First-principles data

With r²SCAN, we obtain for Sb-doped Si3Ge (P-4m2, 0.521% of Si sites substituted, 1.9×10²⁰ cm⁻³) (ordered alloy, periodic array of neutral dopants, site beside 2 Si and 2 Ge, at the undoped r2SCAN lattice, site symmetry mm2) (remark: not checked against measurements; another form is close in energy, and other methods may prefer it) a mean radius R1 of the first coordination shell of Sb of 2.590 Å, a minimum nearest-neighbor bond length d_min of Sb of 2.569 Å, a maximum nearest-neighbour distance of Sb of 2.610 Å, an off-site displacement of the antimony atom of 0.01 Å and an average bond length of the replaced host atom before doping of 2.379 Å.